crystal, symmetry, case, method, result
LiYAl4, P-3m1, -, HSE12s, density of states within about 0.4 eV of the Fermi level 0.359 states/eV per atom
cubic Nb3Ir, Pm-3n, -, vdW-DF2, density of states within about 0.4 eV of the Fermi level 0.825 states/eV per atom
orthorhombic TaVAl, Imma, -, LDA, density of states within about 0.4 eV of the Fermi level 0.845 states/eV per atom
orthorhombic Nb3V2Cr, Cmmm, -, HSEsol, density of states within about 0.4 eV of the Fermi level 0.877 states/eV per atom; highest zone-centre vibration of the computed cell 288.9 cm⁻¹
tetragonal CuRhPt4Al6, I4/mmm, -, GGA-PBEsol, density of states within about 0.4 eV of the Fermi level 0.345 states/eV per atom
Ru2CuPtO8, Immm, -1% biaxial strain in the (100) plane, GGA-PBEsol, "density of states within about 0.4 eV of the Fermi level 0.625 states/eV per atom; energy relative to the unstrained cell 1.996 meV/atom; mean in-plane stress, positive in tension -3.190 GPa"
trigonal HfWTiN3, P-3m1, on the lattice of HfZrTiN3, HSEsol, density of states within about 0.4 eV of the Fermi level 0.390 states/eV per atom
orthorhombic ZrIBr2, Ama2, -, vdW-DF-cx, density of states within about 0.4 eV of the Fermi level 0.593 states/eV per atom
tetragonal TaPd3Si2, P4/mmm, -, LDA (VWN), density of states within about 0.4 eV of the Fermi level 0.630 states/eV per atom
monoclinic V5Cu, P2/m, -, LDA, density of states within about 0.4 eV of the Fermi level 1.186 states/eV per atom
tetragonal VPt, P4/nmm, -, r2SCAN+SOC, density of states within about 0.4 eV of the Fermi level 0.852 states/eV per atom
rhombohedral NbAl5, R-3c, -, r2SCAN+SOC, density of states within about 0.4 eV of the Fermi level 0.293 states/eV per atom